DFT results

According to HSE06 ΔSCF on r²SCAN+rVV10 geometries, a surface Hf atom (bonded to 6 O, and to Cl of the adsorbate; 1.8 Å below the adsorbate-free surface's top heavy atom; one of 2 alike) beside intact adsorbed SiMeCl3 on hydroxylated m-HfO₂(1̄11) with terminal and bridging OH coverages of 2.3 and 2.3 nm⁻² (coverage 0.76 × 10¹⁴ cm⁻²) (remark: its lab check passed, but had no case like this; at best metastable, as a reacted form is lower; less sure for a transition metal in a compound) has a Hf 4f7/2 BE shift from the substrate signal of 0.07 eV.